DFT results

With PBEsol on r²SCAN geometries, we obtain for Li_Ru at the (0001) I1 stacking fault in ruthenium metal (space group P6_3/mmc, hexagonal) (remark: not checked against measurements; the reference site may not be converged) a ΔE_seg (site adjacent to the fault plane, nearest position, negative = segregation favored) of -0.204 eV and a segregation energy at the lowest-energy site near the fault (negative = bound) of -0.202 eV.

With RPBE on rescaled rev-vdW-DF2 geometries, we obtain for one zinc atom incorporated on the silicon sublattice of CoSi at 0.6 Å below the Co/Si-terminated (100) face (remark: the same calculation in rev-vdW-DF2 missed its lab check on pure metals) an impurity segregation energy, E(this site) − E(same site type 4.4 Å deep) of -0.22 eV.

Calculations on Ga-site Fe at the (111) ISF in gallium(III) arsenide (space group F-43m, cubic) (net charge 0 e) with PBEsol on rescaled r²SCAN geometries (VASP) (remark: not checked against measurements) yield a ΔE_seg (site adjacent to the fault plane, nearest position, negative = segregation favored) of -0.034 eV.

Calculations on copper interstitial at an intrinsic-type stacking fault with (111) fault plane in indium(III) phosphide (space group F-43m, cubic) (net charge +1 e) with PBEsol on rescaled r²SCAN geometries (VASP) (remark: not checked against measurements; uncertain by about 0.005 eV from the potential step across the fault) yield a minimum segregation energy over sites in the planar fault, for the side of the polar fault on which the defect has the lower energy, negative if bound to the fault of 0.003 eV.

With HSE06 on r²SCAN geometries, we obtain for Sc substituting for Zn at the (111) coherent twin boundary in zinc(II) selenide (space group F-43m, cubic) (rotation-type twin, total supercell charge +1) (remark: not checked against measurements) a dopant segregation energy at the site closest to the fault plane, taken from the side of the polar fault with the lower dopant energy, negative values meaning segregation is favored of -0.016 eV and a dopant segregation energy at the most favorable site near the fault, taken from the side of the polar fault with the lower dopant energy, negative values meaning segregation is favored of -0.036 eV.

With r2SCAN meta-GGA, we obtain for Ta on Rh's site at the antiphase boundary on (110) in RhAl (space group Pm-3m) (with a shift of 1/2[1-11], after sliding sideways from the ideal structure) (remark: not checked against measurements; the guest's magnetic state differs between sites) a ΔE_seg (site adjacent to the fault plane, nearest position, negative = segregation favored) of -0.991 eV.

With PBEsol on r²SCAN geometries, we obtain for Cd-site Cu at the (111) ISF in cadmium telluride (space group F-43m, cubic) (net charge -1 e) (remark: not checked against measurements) a dopant segregation energy at the site closest to the fault plane, taken from the side of the polar fault with the lower dopant energy, negative values meaning segregation is favored of 0.040 eV and a dopant segregation energy at the most favorable site near the fault, taken from the side of the polar fault with the lower dopant energy, negative values meaning segregation is favored of 0.022 eV.

With PBEsol on r²SCAN geometries, we obtain for Si_In at the (110) APB in indium(III) arsenide (space group F-43m, cubic) (after a lateral shift from the ideal structure, charge state +1) (remark: not checked against measurements; the reference site may not be converged) a ΔE_seg (site adjacent to the fault plane, nearest position, negative = segregation favored) of -0.135 eV.